MACE-MPA-0 (machine-learned potential) predicts that rhombohedral CrNb2Ti2N5 in No. 160 has a bulk modulus of 276 GPa. DFT-r2SCAN predicts that tetragonal Rb2Cd2PBi in No. 99 has a bulk modulus of 24 GPa. PET-OMat-S (machine-learned potential) predicts that monoclinic InSc2Se4Cl in No. 12 has a bulk modulus of 60 GPa. DFT-PBEsol gives tetragonal Cu2NiPd3 in No. 123 a bulk modulus of 191 GPa. PET-OMat-S (machine-learned potential) gives trigonal Sn3Ni3Cu4Ag2 in No. 156 a bulk modulus of 116 GPa. PET-OMat-S (machine-learned potential) gives TaB3 in R-3m a bulk modulus of 267 GPa. PET-OMat-S (machine-learned potential) predicts that Mn3NiAl4 in C2/m (remark: doubtful: it relaxed to a cell whose proportions differ from the given one's by over 8%) has a bulk modulus of 118 GPa. MEAM (force field) gives CrFe3 in P-6m2 a bulk modulus of 182 GPa. DFT-PBEsol predicts that orthorhombic Al2Cu2AgNi3 in No. 47 has a bulk modulus of 171 GPa. DFT-r2SCAN predicts that AlMo3C2 MAX phase has a bulk modulus of 226 GPa. r²SCAN+rVV10 gives MgMn2Cl6 in C2/m (remark: not the ground state) a bulk modulus of 24 GPa. MACE-MPA-0 (machine-learned potential) predicts that CrRhNi6 in Fmmm has a bulk modulus of 201 GPa.